First-principles data

transition-state theory on rev-vdW-DF2//r²SCAN+rVV10 (no better than guessing on published processes) gives the initial uptake of bis(ethylcyclopentadienyl)ruthenium after the inhibitor dichlorodimethylsilane (100 Pa; a full layer wherever it stays) on clean (100) face of TiN versus amorphous Si3N4 carrying 4.3 NH2 and 4.3 NH groups per square nanometer (precursor pressure of 10 Pa) (remark: this method missed its lab check on sticking probabilities; first steps on ideal surfaces, not a film's selectivity; one patch of a glass that a learned potential made; the limits are for a further step that takes 1 s or no time; the slab has a lower form; this approach missed its lab check on selectivity; uptake on Si3N4 may be too high; uptake on TiN(100) may be too high) a lower end of the estimated range of log10 of the TiN(100) versus Si3N4 uptake-rate ratio at 150 °C of 36.1, a lower end of the estimated range of log10 of the TiN(100) versus Si3N4 uptake-rate ratio at 250 °C of 29.3, a lower end of the estimated range of log10 of the TiN(100) versus Si3N4 uptake-rate ratio at 350 °C of 24.7, a log10(r_TiN(100)/r_Si3N4) upper bound (150 °C) of 39.9, a log10(r_TiN(100)/r_Si3N4) upper bound (250 °C) of 32.4 and a log10(r_TiN(100)/r_Si3N4) upper bound (350 °C) of 27.3.